Calculated properties

[r2SCAN+rVV10] Ba2IrNSb (No. 123): occupation n_5p per Ba atom = 6.0, centroid of the occupied Ba 5p PDOS (E_F = 0) = -13.50 eV, occupation n_5d per Ir atom = 7.6, centroid of the occupied Ir 5d PDOS (E_F = 0) = -2.41 eV, occupation n_5s per Sb atom = 1.8, centroid of the occupied Sb 5s PDOS (E_F = 0) = -8.42 eV